{"compound": "amorphous InGaZnO4 (cooled at 3 K/ps)", "system": "O atom (bonded to 4 In and 1 Zn; 2.58 Å from the defect) at an O vacancy (charge 0; the missing O was bonded to 2 In and 1 Ga; nearest metals Ga at 1.5 Å, In at 1.8 Å, In at 2.4 Å, Zn at 3.2 Å and Zn at 3.2 Å)", "method": "HSE06 on r2SCAN geometries", "remark": "such values missed their lab check; a learned potential made the glass", "quadrupole coupling C_Q of ¹⁷O [MHz]": -1.12}